Calculated properties

tetragonal spinel CuCr2O4 (element: Cu) was studied in PBEsol+U+V (U and V by linear response), where its maximum local magnetic moment (PBEsol+U+V) equals 2.49 μ_B.